According to DFT (LDA), silver indium gallium oxide (Ag$_{2}$InGaO$_{4}$) (space group P2/m, monoclinic) (superlattice with a 1 + 1 repeat) has a m$_{h}$* (harmonic average over directions) of 0.691 m_e.